DFT results

formula & system & theory & remark & result \\
\hline
CH3C(CH3)O* + O* -> CH3C(CH2)O* + OH* on Ru (0001) & - & RPBE//rev-vdW-DF2 & the barrier may be too low, as DFT didn't follow the whole path & activation energy relative to the separately adsorbed reactants 0.78 eV \\
reduced-density amorphous InGaZnO4 (ρ = 5.53 g cm⁻³) & O atom (neighbours Ga at 1.82 Å (which has 4 O), Ga at 1.89 Å (3 O), In at 2.06 Å (5 O); 3.01 Å from the defect) at an O vacancy (charge 0; the missing O was bonded to 2 In, 1 Ga and 1 Zn; nearest metals Ga at 1.4 Å, Zn at 1.6 Å, In at 2.5 Å, In at 2.9 Å and Ga at 3.1 Å), 1 eV broadening, energy scale calibrated to ZnO's measured peak & r2SCAN with half a core hole & not checked against measurements; a learned potential made the glass & O K-edge XAS cross section at the maximum of the sole peak 1.18 Mb \\
Pd ad-cluster of 6 atoms on Cu(111) & unreacted with the surface & r2SCAN+rVV10 & this method missed its lab check; a larger cell may hold a lower, longer shape & energy of the heaped or upright form less the flat-lying form 0.94 eV \\
CCC/Mo(321) & - & optB88-vdW//rev-vdW-DF2 & the same calculation in rev-vdW-DF2 missed its lab check & formation energy (reference species: CH4(g), H2(g)) 3.28 eV \\
SiI2N(CH3)2* → SiIN(CH3)2* + I* on the Si-terminated (10-11) surface of hexagonal MoSi2 & - & rev-vdW-DF2 & this method missed its lab check & activation energy from the adsorbed reactant 0.02 eV \\
bare, unpassivated (110) RuAl & O atom (in C5MoO5; bonded to C, and to Ru of the surface; one of 2 alike) of reacted Mo(CO)6 (split into C5MoO5 (on Al and Ru) and CO (on Al and Ru)), coverage 1.00 per nm² & RPBE ΔSCF on r2SCAN+rVV10 geometries & not checked against measurements; other products may be lower & core-level shift (CLS) of O 1s, after addition of the surface's pre-adsorption work function, with respect to O bound to C in the free hexacarbonylmolybdenum(0) molecule -4.18 eV \\
surface of dried amorphous SiO2, with exposed Si atoms under strain and 1.4 free OH per square nanometre & C atom (in CH3; bonded to 3 H, and to Si of the surface) of reacted InMe3 (split into C2H6In (on O) and CH3 (on Si)), coverage 0.69 per nm² & r2SCAN ΔSCF on r2SCAN+rVV10 geometries & not checked against measurements; one small patch, and a learned potential made the glass; the surface is metastable, as it has a lower form; other products may be lower & chemical shift ΔEb of the C 1s core level relative to C with 3 H and one In as bonded neighbours in an isolated In(CH3)3 molecule 1.26 eV; initial-state part of the C 1s shift (relative to C bonded to 3 H and In in gaseous InMe3) 1.44 eV; final-state (screening) part of the C 1s shift (relative to C bonded to 3 H and In in gaseous InMe3) -0.18 eV \\
HF2⁻-induced Si–Si bond breaking in water at a SiH(OH)-Si edge position of the H-passivated Si10 cage mimicking Si(100) & 3 further explicit waters, etchant at 1 mol/L, associative path & PBE0-D3(BJ)/SMD//B3LYP-D4 & this method missed its lab check; the vibrations don't confirm a saddle & ΔG‡(25 °C, largest rise from reactants or any earlier minimum) 61.3 kJ mol⁻¹; lg(k/s⁻¹) per bond from Eyring theory at 25 °C and c(etchant) = 1 mol/L 2.1 \\